Calculated properties

binary-encounter-Bethe (BEB) theory on G0W0 levels//ωB97X-D3(BJ) run on gaseous TaCl5(thf), name: pentachloro(tetrahydrofuran)tantalum (remark: not checked against measurements) finished: total ionization cross section at an incident electron energy of 12 eV = 0.774 Å², total ionization cross section at an incident electron energy of 15 eV = 4.85 Å², total ionization cross section at an incident electron energy of 20 eV = 12.9 Å², total ionization cross section at an incident electron energy of 30 eV = 23.9 Å², total ionization cross section at an incident electron energy of 50 eV = 32.6 Å², total ionization cross section at an incident electron energy of 70 eV = 34.2 Å²
optB86b-vdW on r²SCAN geometries run on MoSi₂ (I4/mmm, #139), vacancy-assisted Rh migration, Mo sublattice, paired with V_Mo, rich limits at the elemental references or the onset of spontaneous vacancy formation, other compounds not considered (remark: the same calculation in r2SCAN missed its lab check; may not be converged with the cell's size; an upper bound; diffusion in real samples may be far faster) finished: E_a for diffusion, equilibrium c_v, Mo-rich = 9.12 eV, E_a for diffusion, equilibrium c_v, Si-rich = 7.74 eV